At the PBEsol ΔSCF on r2SCAN+rVV10 geometries level, a surface O atom (bonded to 2 Hf, and to Si of the adsorbate; level with the adsorbate-free surface's top heavy atom) beside intact adsorbed Si2H6 on bare, unpassivated (-111) surface of the monoclinic polymorph of HfO2 (surface concentration Γ = 0.76 nm⁻²) (remark: its lab check passed, but had no case like this; at best metastable, as a reacted form is lower) shows an O 1s BE (vs. E_vac of the adsorbate-free surface, one-point calibration to experiment) of 535.55 eV and a ΔBE(O 1s) vs. the substrate peak of -0.10 eV.

At the HSE06 ΔSCF on r2SCAN+rVV10 geometries level, a surface O atom (bonded to H and Si, and to W of the adsorbate; donating an H bond to O; 0.1 Å below the adsorbate-free surface's top heavy atom) beside the adsorbed product of the step O-WCl4* + AlHMe2 → O-WHCl3* + AlMe2Cl (earlier: WCl5 binds at O-H and loses Cl as HCl) on α-cristobalite SiO2(101) with 4.9 single silanols per nm² (coverage 0.61 per nm²) (remark: its lab check passed, but had no case like this; the product may have lower forms) shows an O 1s BE (vs. E_vac of the adsorbate-free surface, one-point calibration to experiment) of 538.79 eV and a ΔBE(O 1s) vs. the substrate peak of 0.84 eV.

At the HSE06 ΔSCF on r2SCAN+rVV10 geometries level, a surface O atom (bonded to 3 Zr, and to Ga of the adsorbate; 1.0 Å below the adsorbate-free surface's top heavy atom) beside the adsorbed product of the step O-H* + GaMe3 → O-GaMe2* + CH4 on surface-hydroxylated m-ZrO2(-111) (4.5 OH_br/nm²) (surface concentration Γ = 0.75 nm⁻²) (remark: its lab check passed, but had no case like this; the product may have lower forms) shows an O 1s BE (vs. E_vac of the adsorbate-free surface, one-point calibration to experiment) of 534.64 eV and a ΔBE(O 1s) vs. the substrate peak of 0.00 eV.

According to HSE06 ΔSCF on r2SCAN+rVV10 geometries, a surface O atom (bonded to 4 Zn; 1.6 Å below the adsorbate-free surface's top heavy atom) beside intact adsorbed aniline on fluorinated wurtzite ZnO(10-10), with 11.9 F per nm² (coverage 0.75 per nm²) (remark: its lab check passed, but had no case like this; the surface is metastable, as it has a lower form; a bond of the surface opens) has an O 1s BE (vs. E_vac of the adsorbate-free surface, one-point calibration to experiment) of 537.34 eV and a ΔBE(O 1s) vs. the substrate peak of 0.10 eV.